First-principles data

| Formula | Space group | Case | Theory | Result |
|---|---|---|---|---|
| GaAl2P2As | Imm2 | (010) surface, 3.9 Å film | HSE06@PBE | calculated band gap 2.84 eV |
| Zn2SSe | Cm | - | PBE0@PBE | calculated smallest direct gap 3.540 eV |
| ordered PtGe0.5Si0.5(100) | Pmma | slab thickness = 7.3 Å | DFT (PBEsol) | work function 5.01 eV |
| Al3PAs2(100) | I-4m2 | slab thickness = 5.9 Å | DFT (PBEsol) | electron affinity 5.31 eV |